First-principles data

At the DFT (PBE) level, Zr$_{Ta}$ in tantalum silicide (TaSi$_2$) in Fddd (x_Zr = 6.25%) shows an a of 4.819 angstrom, a cell length b of 8.532 angstrom, a unit-cell edge length c of 8.682 angstrom, a ⟨d⟩ from the doped site to its 14 NNs of 2.906 angstrom and a change in cell volume per atom of 0.639 %.